Calculated properties

1. cubic perovskite BaNbO3 (space group Pm-3m): r2SCAN+rVV10 compression modulus 190 GPa
2. Ta4AlC3 (space group P63/mmc): DFT-r2SCAN compression modulus 249 GPa; vs lab value: bulk modulus = 260 GPa
3. Zr5Cd4SnB8 (space group R3m): DFT-PBEsol compression modulus 136 GPa
4. Co2GaSnGe (space group P3m1): DFT-r2SCAN compression modulus 140 GPa
5. Hg₃Ba₅O (space group P4/mmm, No. 123): r2SCAN+rVV10 compression modulus 27 GPa
6. TaS (space group P6̄m2, No. 187): DFT-PBEsol compression modulus 217 GPa
7. InPb₃Te₄ (space group Pm3̄m, No. 221): DFT-r2SCAN compression modulus 42 GPa
8. Sr9Lu2Bi2Se9 (space group C2/m): DFT-r2SCAN compression modulus 45 GPa
9. GeNb₃S₆ (space group P6₃/mcm, No. 193): DFT-r2SCAN compression modulus 69 GPa
10. Cu₆NiCo₈ (space group P3m1, No. 156): DFT-r2SCAN compression modulus 191 GPa
11. WP₆O₉ (space group P6₃/mmc, No. 194): DFT-r2SCAN compression modulus 137 GPa
12. Cu10MnPd(PO4)4 (space group P1): DFT-r2SCAN compression modulus 71 GPa
13. TaTi₂ScN₄ (space group I4/mmm, No. 139): DFT-r2SCAN compression modulus 290 GPa
14. Rb₄TeSe (space group P2₁/m, No. 11): r2SCAN+rVV10 compression modulus 15 GPa
15. Ti₂₉S₃₀ (space group Cm, No. 8): DFT-PBEsol compression modulus 150 GPa
16. Ta₈Ca₇O₂₇ (space group R3m, No. 160): DFT-r2SCAN compression modulus 150 GPa
17. Sc₄SeS₂ (space group R3̄m, No. 166): DFT-r2SCAN compression modulus 86 GPa
18. BaCaY2F10 (space group I4/mmm): r2SCAN+rVV10 compression modulus 98 GPa
19. TaCu₅Nd₂Ba₄O₁₄ (space group Pmm2, No. 25): DFT-r2SCAN compression modulus 109 GPa
20. Ca2HfO4 (space group Pmc21): DFT-r2SCAN compression modulus 136 GPa
21. Nb₂Na₄S₁₁ (space group C2, No. 5): DFT-r2SCAN compression modulus 10 GPa
22. Pb₁₂O₁₇ (space group P1̄, No. 2): DFT-r2SCAN compression modulus 65 GPa
23. Pr₄O₅ (space group I4/m, No. 87): DFT-r2SCAN compression modulus 119 GPa
24. Zr₈O₈TeSe₃S₄ (space group P4mm, No. 99): r2SCAN+rVV10 compression modulus 75 GPa